DFT results

PBE gives HgRbF3 in Pm-3m a G_Hill of 14.55 GPa, a Young's modulus (Voigt–Reuss–Hill average) of 39.81 GPa, an elastic stiffness constant C11 of 85.20 GPa, an elastic stiffness constant C12 of 32.66 GPa, an elastic stiffness constant C44 of 9.58 GPa and a Voigt-Reuss-Hill Poisson ratio ν_VRH of 0.368.
MACE-MPA-0+D3(BJ) (machine-learned potential) gives Lu3YO6 in R3 a G_Hill of 76.06 GPa, a Young's modulus (Voigt–Reuss–Hill average) of 196.4 GPa, a mixing energy relative to Y2O3 and Lu2O3 in the R-3c structure of 0.134 meV atom⁻¹, a Voigt-Reuss-Hill Poisson ratio ν_VRH of 0.291, a polycrystalline longitudinal elastic wave velocity vl of 5.468 km s⁻¹ and a shear sound speed (polycrystalline) of 2.968 km s⁻¹.
PET-MAD-S 1.6 (machine-learned potential) predicts that MoW2SiGe5 in C2 has a G_Hill of 121.9 GPa, a Young's modulus (Voigt–Reuss–Hill average) of 296.2 GPa, a highest zone-center phonon frequency of the computed cell of 356.0 cm^-1 and a mixing energy relative to W2MoSi6 and W2MoGe6 in the C222 structure of 16.53 meV atom⁻¹.
MACE-MPA-0 (machine-learned potential) predicts that Co4Rh in Immm has a G_Hill of 105.8 GPa, a Young's modulus (Voigt–Reuss–Hill average) of 271.9 GPa, a Voigt-Reuss-Hill Poisson ratio ν_VRH of 0.284, a polycrystalline longitudinal elastic wave velocity vl of 6.067 km s⁻¹, a shear sound speed (polycrystalline) of 3.330 km s⁻¹ and an elastic Debye temperature θD of 485.7 K.
MACE-MPA-0 (machine-learned potential) gives Mg4GeSiO8 in Ima2 a G_Hill of 94.66 GPa and a Young's modulus (Voigt–Reuss–Hill average) of 234.2 GPa.
MACE-MPA-0 (machine-learned potential) gives B3N2P in Cm (remark: doubtful) a G_Hill of 41.73 GPa, a Young's modulus (Voigt–Reuss–Hill average) of 108.5 GPa, a Voigt-Reuss-Hill Poisson ratio ν_VRH of 0.300, a polycrystalline longitudinal elastic wave velocity vl of 7.705 km s⁻¹, a shear sound speed (polycrystalline) of 4.122 km s⁻¹ and an elastic Debye temperature θD of 629.9 K.
SevenNet-l3i5 (machine-learned potential) gives Nb2WVO8 in Cmm2 (remark: not the ground state; doubtful: it relaxed to a cell whose proportions differ from the given one's by over 8%) a G_Hill of 64.86 GPa, a Young's modulus (Voigt–Reuss–Hill average) of 173.2 GPa, a Voigt-Reuss-Hill Poisson ratio ν_VRH of 0.335, a polycrystalline longitudinal elastic wave velocity vl of 6.486 km s⁻¹, a shear sound speed (polycrystalline) of 3.228 km s⁻¹ and an elastic Debye temperature θD of 468.5 K.
MACE-MPA-0 (machine-learned potential) predicts that HfCaSi2 in Amm2 has a G_Hill of 62.10 GPa, a Young's modulus (Voigt–Reuss–Hill average) of 153.0 GPa, a Voigt-Reuss-Hill Poisson ratio ν_VRH of 0.232, a polycrystalline longitudinal elastic wave velocity vl of 5.495 km s⁻¹, a shear sound speed (polycrystalline) of 3.245 km s⁻¹ and an elastic Debye temperature θD of 398.8 K.